RbLiPtF$_6$ (space group P312) | SevenNet-0 (machine-learned potential) | bulk modulus: 26 GPa
VPd2Cu (space group I4/mmm) | PET-OMat-S (machine-learned potential) | bulk modulus: 164 GPa
SrLa (space group P4/nmm) | MACE-MPA-0 (machine-learned potential) | bulk modulus: 21 GPa
MoSi5Ge6 (space group P3m1) | DFT (PBEsol) | bulk modulus: 82 GPa